Computed values

| compound | space group | theory | volume [Å³/atom] |
|---|---|---|---|
| CsRbIn2Cl6 | #216 | PET-OMat-S (machine-learned potential) | 34.4 |